Calculated properties

Q: What does PBEsol give for In2GaN3 [P-3m1] (on the lattice of Sc2GaN3)?
A: The electron effective mass is 0.25 m_e.

Task: estimate the r²SCAN result for AlBP2 [P-4m2].
Answer: electron effective mass 0.44 m_e

Task: estimate the PW91+SOC result for Al3P2Sb [I-4m2] (remark: doubtful).
Answer: electron effective mass 0.34 m_e

Task: estimate the GLLB-SC result for wurtzite SiGe ((0001) plane strained biaxially by -0.8%) (remark: doubtful).
Answer: electron effective mass 0.27 m_e

Task: estimate the r²SCAN result for 3R-CuScO2.
Answer: electron effective mass 0.67 m_e

Task: estimate the PW91 result for MgZnO2 [P4/mmm] ((001) plane strained biaxially by +2.4%).
Answer: electron effective mass 0.22 m_e

Q: What does PBEsol give for ZrSiC2 [R3m]?
A: The electron effective mass is 0.49 m_e.

Q: What does LDA give for PbTiO3 [P4mm] (remark: doubtful)?
A: The electron effective mass is 0.78 m_e.

Task: estimate the PBE result for AlBN2 [P-4m2] (+1% biaxial strain in the (110) plane).
Answer: electron effective mass 0.42 m_e

Task: estimate the PBEsol result for B3N2P [I-4m2].
Answer: electron effective mass 0.41 m_e

Q: What does LDA give for cubic K3Bi [Fm-3m] (at 1.5 GPa)?
A: The electron effective mass is 0.09 m_e.

Task: estimate the RPBE result for cubic BN ((111) plane strained biaxially by +2%).
Answer: electron effective mass 0.39 m_e